With HSE06 hybrid DFT, we obtain for Mo_i in 4H-SiC (space group P63mc) (4H polytype, charge +2, spin 1, about Cs symmetry, nucleus: Mo with 6 C at 2.13 to 2.30 Å and 6 Si at 2.20 to 2.57 Å, part of the defect and with the most spin) (remark: transition-metal guests' couplings missed their lab check; the ground state is unsure; the orbital term is left out, and may be large) a smallest-magnitude principal value of the ⁹⁵Mo hyperfine tensor of 33.3 MHz, an intermediate-magnitude principal value of the ⁹⁵Mo hyperfine tensor of 59.0 MHz, a ⁹⁵Mo HFC tensor principal component (largest in magnitude) of 67.0 MHz and a core spin-polarisation contribution to A_iso(⁹⁵Mo) of 10.4 MHz.